Calculated properties

Formula, Symmetry, Case, Method, Result
Sb₆S₃Se₂Te₄, Cm, "sheet, 1 monolayer", r²SCAN+D3(BJ), theoretical energy band gap 0.85 eV
triiron tetraoxide, Fd3̄m, "substitutional tungsten impurity at the iron site (W_Fe) (4-fold site), substituted fraction x = 1/12", HISS, total spin moment per cell 48 μ_B; max. atomic spin moment ms 4.114 μ_B